DFT results

BaLaB2O6 (C2/c) was studied in r2SCAN meta-GGA (remark: may be too low, without LO-TO splitting), where its highest phonon frequency ω_max equals 1246 cm^-1.
C14 Laves phase Au2K (P63/mmc) was studied in r2SCAN meta-GGA, where its highest phonon frequency ω_max equals 164 cm^-1, its first moment of the normalized phonon density of states equals 94 cm^-1, its first-moment Debye temperature equals 180 K, its widest gap in the phonon density of states equals 0 cm^-1, its zero-point energy equals 17.5 meV per atom and its heat capacity per unit mass at constant volume and 298 K equals 0.169 J g⁻¹ K⁻¹.
AlMnBa2S5 (Cmc21) was studied in r²SCAN+rVV10 (remark: has imaginary modes; may be too low, without LO-TO splitting), where its highest phonon frequency ω_max equals 497 cm^-1.
Within r2SCAN meta-GGA, GaInZn3O6 (R3m) is found to have a highest phonon frequency ω_max of 673 cm^-1, a highest zone-center longitudinal optical phonon frequency of 639 cm^-1, a first moment of the normalized phonon density of states of 335 cm^-1, a first-moment Debye temperature of 644 K, a widest gap in the phonon density of states of 0 cm^-1 and a zero-point energy of 62.4 meV per atom.
Ba3RhC3N3 (P63/m) was studied in r2SCAN meta-GGA, where its highest phonon frequency ω_max equals 1781 cm^-1, its first moment of the normalized phonon density of states equals 393 cm^-1, its first-moment Debye temperature equals 754 K, its widest gap in the phonon density of states equals 1124 cm^-1, its zero-point energy equals 73.1 meV per atom and its heat capacity per unit mass at constant volume and 298 K equals 0.325 J g⁻¹ K⁻¹.
Within r²SCAN+rVV10, Pb3O(BO3)F (Pbcm) is found to have a highest phonon frequency ω_max of 1284 cm^-1, a highest zone-center longitudinal optical phonon frequency of 1284 cm^-1, a first moment of the normalized phonon density of states of 332 cm^-1, a first-moment Debye temperature of 637 K, a widest gap in the phonon density of states of 288 cm^-1 and a zero-point energy of 61.8 meV per atom.
Within r²SCAN+rVV10, cesium europium bromide (Pnma) is found to have a highest phonon frequency ω_max of 176 cm^-1, a highest zone-center longitudinal optical phonon frequency of 176 cm^-1, a first moment of the normalized phonon density of states of 76 cm^-1, a first-moment Debye temperature of 145 K, a widest gap in the phonon density of states of 17 cm^-1 and a zero-point energy of 14.1 meV per atom.
Within r²SCAN+U, CrNa2F4 (P21/c) is found to have a highest phonon frequency ω_max of 548 cm^-1, a highest zone-center longitudinal optical phonon frequency of 548 cm^-1, a first moment of the normalized phonon density of states of 239 cm^-1, a first-moment Debye temperature of 459 K, a widest gap in the phonon density of states of 36 cm^-1 and a zero-point energy of 44.5 meV per atom.
ZnSrPF (P4/nmm) was studied in r2SCAN meta-GGA, where its highest phonon frequency ω_max equals 387 cm^-1, its highest zone-center longitudinal optical phonon frequency equals 387 cm^-1, its first moment of the normalized phonon density of states equals 193 cm^-1, its first-moment Debye temperature equals 371 K, its widest gap in the phonon density of states equals 16 cm^-1 and its zero-point energy equals 36.0 meV per atom.
TiCrSbO6 (P42nm) was studied in r²SCAN+U, where its highest phonon frequency ω_max equals 798 cm^-1, its first moment of the normalized phonon density of states equals 413 cm^-1, its first-moment Debye temperature equals 793 K, its widest gap in the phonon density of states equals 10 cm^-1, its zero-point energy equals 76.8 meV per atom and its heat capacity per unit mass at constant volume and 298 K equals 0.505 J g⁻¹ K⁻¹.
NaBr·2H2O (P21/c) was studied in r²SCAN+rVV10, where its highest phonon frequency ω_max equals 3687 cm^-1, its highest zone-center longitudinal optical phonon frequency equals 3687 cm^-1, its first moment of the normalized phonon density of states equals 940 cm^-1, its first-moment Debye temperature equals 1803 K, its widest gap in the phonon density of states equals 1838 cm^-1 and its zero-point energy equals 174.8 meV per atom.
W3CsBr3Cl4 (P-31c) was studied in r²SCAN+U+rVV10, where its highest phonon frequency ω_max equals 327 cm^-1, its first moment of the normalized phonon density of states equals 159 cm^-1, its first-moment Debye temperature equals 306 K, its widest gap in the phonon density of states equals 37 cm^-1, its zero-point energy equals 29.7 meV per atom and its heat capacity per unit mass at constant volume and 298 K equals 0.242 J g⁻¹ K⁻¹.
Ba3IrC3N3 (P63/m) was studied in r2SCAN meta-GGA, where its highest phonon frequency ω_max equals 1780 cm^-1, its first moment of the normalized phonon density of states equals 401 cm^-1, its first-moment Debye temperature equals 769 K, its widest gap in the phonon density of states equals 1095 cm^-1, its zero-point energy equals 74.6 meV per atom and its heat capacity per unit mass at constant volume and 298 K equals 0.279 J g⁻¹ K⁻¹.
Within r2SCAN meta-GGA, Ta2Ca3O8 (I41/a) is found to have a highest phonon frequency ω_max of 840 cm^-1, a first moment of the normalized phonon density of states of 347 cm^-1, a first-moment Debye temperature of 665 K, a widest gap in the phonon density of states of 38 cm^-1, a zero-point energy of 64.5 meV per atom and a heat capacity per unit mass at constant volume and 298 K of 0.412 J g⁻¹ K⁻¹.
Within r²SCAN+U, Mo2MgBa3O9 (C2) is found to have a highest phonon frequency ω_max of 779 cm^-1, a first moment of the normalized phonon density of states of 313 cm^-1, a first-moment Debye temperature of 601 K, a widest gap in the phonon density of states of 26 cm^-1, a zero-point energy of 58.2 meV per atom and a heat capacity per unit mass at constant volume and 298 K of 0.391 J g⁻¹ K⁻¹.
Within r²SCAN+rVV10, Bi2ZnCaSr (Cmc21) is found to have a highest phonon frequency ω_max of 230 cm^-1, a first moment of the normalized phonon density of states of 106 cm^-1, a first-moment Debye temperature of 203 K, a widest gap in the phonon density of states of 0 cm^-1, a zero-point energy of 19.7 meV per atom and a heat capacity per unit mass at constant volume and 298 K of 0.199 J g⁻¹ K⁻¹.